Crystal, Symmetry, System, Theory, Remark, Result, expt.
Tl2PbSnTe4, -, "film with its surfaces parallel to the (100) planes, approximately 7 Å in thickness, {0001}-oriented with respect to the parent hexagonal axes", DFT (PBE), -, work function 4.30 eV, -
ordered MgSn0.5Si0.5N2, "I-4, tetragonal", -, PET-OMat-S (machine-learned potential), -, formation energy -0.78 eV/atom, -
ordered Hf0.5Ti0.5ZrNbN3, "Amm2, orthorhombic", -, DFT-LDA, doubtful: it includes the strain energy of another functional's geometry, energy of mixing from HfZrNbN3 and TiZrNbN3 in the I4mm structure 2.723 meV/atom, -
wurtzite CdSe, P63mc, -, MS2, doubtful: it includes the strain energy of another functional's geometry, formation energy -0.57 eV/atom, "formation enthalpy -147.1 kJ/mol (α, 298.15 K, third-law evaluation, Knudsen effusion vapour pressure)"